Computed values

According to r2SCAN meta-GGA, Sr3N2 (space group C2/m) has an E_f of -0.63 eV/atom. In the lab, Sr3N2 (phase not stated) shows a formation enthalpy of -391 kJ/mol (298 K). At the DFT (PBEsol) level, CoAgNi4Ga2 (space group I4/mmm) shows a mean atomic volume of 11.9 Å³/atom. According to HISS, Ca6S5Se (space group C2/m) has a calculated energy gap of 3.80 eV. According to SevenNet-0 (machine-learned potential), Sc6SiGeC2 (space group Fm-3m) (-1.6% biaxial strain in the (001) plane) (remark: without LO-TO splitting) has an ω_max(Γ) of 632 cm⁻¹. According to PET-OMAD-S (machine-learned potential), TaWVC3 (space group R3) has a mean atomic volume of 10.2 Å³/atom. According to HSEsol, Rb2VI3F (space group Immm) has a highest spin magnetic moment among all atomic sites of 2.413 μ_B. At the DFT (PBEsol) level, TmBi2O4Br (space group P4/mmm) (+0.75% biaxial strain in the (001) plane) shows an ε_⊥ (normal to the (001) plane) of -0.625 %. According to r2SCAN meta-GGA, MoIr2 (space group Cmcm) has a lowest ω_opt(Γ) (< 0 if imaginary) of 98.91 cm⁻¹. At the rMS-RPBEl level, CuSiSO2 (space group Pmc21) (at 1 GPa) shows a density of states within about 0.2 eV of the Fermi energy of 0.302 states/eV per atom and a spin polarisation near the Fermi level of -72.87 %. According to r2SCAN meta-GGA, Sr5N2S2 (space group C2/m) (remark: doubtful) has a low-frequency dielectric constant of 16.3. According to HSE06 hybrid DFT, La3Bi6SbAs2 (space group C2/m) (+0.5% biaxial strain in the (010) plane) has a density of states within about 0.4 eV of the Fermi energy of 0.481 states/eV per atom, an E_strained − E_unstrained of 0.517 meV per atom and a mean in-plane normal stress in the tension-positive convention of 0.578 GPa. At the r2SCAN meta-GGA level, KO3At (space group R3c) shows a CBM effective mass of 0.32 m_0. At the DFT (PBEsol) level, In3Y2SbTe6 (space group Cm) shows a mean atomic volume of 32.4 Å³/atom. According to HSE06 hybrid DFT, Sr4MnPdO6 (space group C2/m) has a highest spin magnetic moment among all atomic sites of 3.404 μ_B. According to r2SCAN+D3(BJ), In2S2Se (space group I41md) has an E_f of -0.73 eV/atom. At the HISS level, Ti6InBi (space group P-6m2) (remark: without LO-TO splitting) shows an ω_max(Γ) of 286 cm⁻¹.